According to DFT (LDA), the Ruddlesden-Popper phase Ca<sub>3</sub>Zr<sub>2</sub>O<sub>7</sub> ((001) film at -2% biaxial strain, space group Cmc21, the ideal Ruddlesden-Popper cell's axes a ≤ b) (remark: not checked against measurements) has an average Zr polar off-centering along a of 0.034 Å, an average polar displacement of Zr along b of 0.034 Å, an average c-axis polar displacement of zirconium atoms of 0.000 Å and a formal-charge ionic polarization of 13.5 μC/cm².